Simulation summary

compound & symmetry & system & functional & remark & result & measured \\
\hline
WS2 & P4_2/mnm, tetragonal & on the lattice of SnS2 & PBE & - & D(E) averaged from about 0.2 eV below to about 0.2 eV above E_F 1.251 states/eV per atom & - \\
TaHfC2 & P-3m1 & - & PBEsol & - & cell volume per atom 12.2 Å³/atom & - \\
ordered Sb2S1.5Se1.5 & Pm, monoclinic & +1.2% biaxial strain in the (001) plane & PBE+D3(BJ) & - & cell volume per atom 25.2 Å³/atom & - \\
ordered Ge0.25Si0.75C & Cm, monoclinic & - & PBEsol & - & ⟨d⟩ from the Ge site to its 4 NNs 1.952 angstrom & - \\
YSc2InN4 & I4/mmm, tetragonal & -2.4% uniaxial strain along [110], other dimensions held & PBE & - & mean nearest-neighbour (NN) spacing 2.315 angstrom; shortest bond length from Y to its first coordination sphere 2.315 angstrom; distance from yttrium to the furthest atom in its first coordination sphere 2.321 angstrom & - \\
PbS & Fm-3m, cubic & on the lattice of PbSe & PET-OMat-S (machine-learned potential) & - & Voigt–Reuss–Hill shear modulus 22.10 GPa; E_VRH 52.84 GPa; c11 68.83 GPa; c12 8.95 GPa; c44 18.01 GPa; Poisson's ratio from the Hill-averaged bulk and shear moduli 0.195 & unstrained PbS (Fm-3m): Poisson's ratio = 0.28 (300 K, ultrasonic pulse-echo); unstrained PbS (cubic, Fm-3m): C44 = 24.8 GPa; unstrained PbS (galena, Fm-3m): shear modulus = 32.6 GPa (293 K), C12 = 29.8 GPa (single crystal, 298 K); unstrained PbS (rock salt, Fm-3m): Young's modulus = 70.2 GPa (ultrasonic sound velocity), C11 = 127 GPa (300 K) \\
CoAgCu3 & Imm2, orthorhombic & - & EAM (force field) & doubtful: it relaxed to a cell whose proportions differ from the given one's by over 8% & lowest q = 0 optical phonon frequency ν_opt (minus sign if imaginary) 86.58 cm-1 & - \\
LiCaAlSb2 & Pmmm, orthorhombic & - & PBE & doubtful & D(E) averaged from about 0.2 eV below to about 0.2 eV above E_F 0.426 states/eV per atom & - \\
cubic SrF2 & Fm-3m, cubic & -0.75% biaxial strain in the (001) plane & LDA & - & energy difference ΔE with respect to the unstrained lattice 0.802 meV atom⁻¹; average in-plane stress (tensile positive) -1.142 GPa & - \\
WSTe & - & sheet, -1% biaxial strain in its plane & PBE & without LO-TO splitting & highest Γ-point phonon frequency 388 cm-1 & - \\
Zn3Ge2 & P4/mbm, tetragonal & at 8 GPa & PBE & - & cell volume per atom 16.4 Å³/atom & - \\
LuOs3B2 & P6/mmm & +1.6% biaxial strain in the (10-10) plane & PET-MAD-S 1.6 (machine-learned potential) & - & energy difference ΔE with respect to the unstrained lattice 6.617 meV atom⁻¹; average in-plane stress (tensile positive) 5.073 GPa & - \\
wurtzite AlSb & - & - & GW (G₀W₀@PBE) & - & theoretical energy gap 1.67 eV & AlSb (phase not stated): band gap = 1.6 eV (indirect, conduction minimum near X) \\
α-LiH2N & I-4 & at 2 GPa & PBEsol & - & directional harmonic mean hole mass ⟨1/m_h*⟩⁻¹ 3.607 m_0 & - \\
GdPrIr2Si2 & P2_1/c, monoclinic & - & PBE+U & - & E_f -0.94 eV per atom & - \\
CdZnSSe & P3m1 & -3% biaxial strain in the (0001) plane, other dimensions held & PBEsol & doubtful & energy difference ΔE with respect to the unstrained lattice 19.43 meV atom⁻¹ & - \\